First-principles data

formula & case & theory & remark & result \\
\hline
the reaction SiClN(CH3)2* → SiN(CH3)2* + Cl* on Co/Si-terminated CoSi2(110) & - & RPBE//rev-vdW-DF2 & not checked against measurements & reaction energy relative to isolated adsorbed species, without coadsorbate interactions -0.59 eV \\
reaction Al(CH3)* → Al* + CH3* on Al/Cu-terminated η2-CuAl(001) (axes b < c < a) & - & optB88-vdW//rev-vdW-DF2 & this method puts whole depositions too far uphill & reaction energy relative to isolated adsorbed species, without coadsorbate interactions -0.17 eV \\
dissociation of adsorbed O$_2$ into 2 adsorbed O on Ir(211) precovered with 1.6 hexafluoroacetylacetonate per nm² & 1.82 nm² cell, hfac: hexafluoroacetylacetonate & rev-vdW-DF2 & not checked against measurements & reaction energy relative to isolated adsorbed species, without coadsorbate interactions -2.01 eV \\
the reaction N2H4* → 2 NH2* on Rh(211) precovered with 1.7 acac per nm² & 1.78 nm² cell, acac: acetylacetonate & RPBE//rev-vdW-DF2 & not checked against measurements & reaction energy relative to isolated adsorbed species, without coadsorbate interactions -2.07 eV \\
splitting of Ni(PF$_3$)$_2$* into Ni(PF$_3$)* and PF$_3$* on the (010) face of NiSi terminated by nickel and silicon (b the shortest axis, c the longest) & - & r²SCAN+rVV10//rev-vdW-DF2 & this method puts whole depositions too far uphill & reaction energy relative to isolated adsorbed species, without coadsorbate interactions -0.65 eV \\
Langmuir–Hinshelwood step N$_2$H$_4$* + Cl* → NH$_2$NH* + HCl* on the (321) surface of Mo precovered with 7.2 Cl per nm² & 1.11 nm² cell & optB88-vdW//rev-vdW-DF2 & not checked against measurements & reaction energy relative to isolated adsorbed species, without coadsorbate interactions 1.48 eV \\
Ge(111):H (1 H per top Ge) & etch step (*Ge)GeHCl2 → *GeCl + GeHCl(g) (GeHCl leaving), 1.25 nm² cell & RPBE//r²SCAN+rVV10 & r2SCAN+rVV10 missed its lab check on desorption & ΔE$_{rxn}$ (to separated products) 0.96 eV; desorption energy of the gas-phase product -0.01 eV \\
OSG (SiCOH) with one methyl group per three Si atoms (modeled as Si$_{30}$C$_{10}$O$_{55}$H$_{30}$) & reaction Si-CH3 + HBr → Si-Br + CH4 of one molecule with one Si-CH3 bond, mean over 3 typical bonds & r²SCAN on r²SCAN+rVV10 geometries & the same calculation in r2SCAN+rVV10 missed its lab check on reaction energies; the glass is a bond-switching model & energy change on reaction (starting from the free gas and the empty glass, by-product lost to the gas phase, negative if energetically favoured) -0.89 eV \\
GeS$_2$ (amorphous) & reaction Ge-S + HBr → Ge-Br + H-S of one molecule with one Ge-S bond, at one 2.21 Å bond picked as typical, with the attacked Ge bonded to 4 S, and the leaving S to 2 Ge at an angle of 98° to the bond & r²SCAN on r²SCAN+rVV10 geometries & the same calculation in r2SCAN+rVV10 missed its lab check on reaction energies; a learned potential made the glass; other bonds change too & energy of the product minus that of the free molecule plus the empty glass 0.25 eV \\
dimerized Si$_{0.5}$Ge$_{0.5}$(100)-(2×1) with all dimer atoms singly capped by hydrogen & etch step F2(g) → F (on a further Si) + F (on the site's own Si), with the surface's Ge-Si (the named bond) parted, and Ge-H formed (the first reaction of F2 near the Si-Ge back bond of (*Ge)2(*GeH)SiH), near the site: one Ge that starts bonded to Si at 2.39, Si at 2.40, Si at 2.44 and Ge at 2.45 Å, 1.22 nm² cell & rev-vdW-DF2//r²SCAN+rVV10 & not checked against measurements; one random arrangement of the alloy & ΔE (separated reactants → product) -5.71 eV \\
hydroxyl-terminated hexagonal La$_2$O$_3$(0001) with a surface OH density of 10.0 nm⁻² & reaction O-H* + O-AlMe(OiPr)* → (O)2Al(OiPr)* + CH4 (later ligand exchange; following O-H* + AlMe2(OiPr) → O-AlMe(OiPr)* + CH4; the grafted Al is bonded to one O and one OH of the surface), 1.20 nm² cell & r²SCAN+rVV10 & not checked against measurements; may be largely strain & ΔE$_{rxn}$ (separated products) 0.02 eV; ΔE$_r$ to the adsorbed product state, prior to desorption -0.17 eV; E$_{des}$ of the gaseous product 0.20 eV \\
the reaction CH3CH2I* → C2H5* + I* on Ru(0001) precovered with 5.9 Cl per nm² & 1.02 nm² cell & optB88-vdW//rev-vdW-DF2 & not checked against measurements & reaction energy relative to isolated adsorbed species, without coadsorbate interactions -0.92 eV \\